Calculated properties

| crystal | case | theory | remark | shortest Cl-Al distance (adsorbate Cl, surface Al) [Å] | longest Ti-C bond length in the adsorbate [Å] | maximum C-C bond length within the adsorbate [Å] | longest Ti-Cl bond length in the adsorbate [Å] |
|---|---|---|---|---|---|---|---|
| TiCpCl3 adsorbed on Al-terminated Al3Ti(110) precovered with 2.9 CH3CH(CH2)CH3 per nm² | 1.4 nm² cell | rev-vdW-DF2 | the program warned about an electronic state; the search may have missed a lower arrangement of the layer | 2.49 | 2.36 | 1.43 | 2.36 |